DFT results

the reaction RuF5* + SiH3* → RuF4* + SiH3F* on Ru(0001) / optB88-vdW//rev-vdW-DF2 (remark: the same calculation in rev-vdW-DF2 missed its lab check; a lower path, on which other bonds change too, may exist; a reactant or product has no intact minimum; further bonds break past the saddle) / activation barrier from reactants adsorbed at infinite separation 0.80 eV
c-[C(CHCH)CHCHCHCH]* + O* → c-[C(CCH)CHCHCHCH]* + OH* on Mo(110) / optB88-vdW//rev-vdW-DF2 (remark: the same calculation in rev-vdW-DF2 missed its lab check) / activation barrier from reactants adsorbed at infinite separation 1.85 eV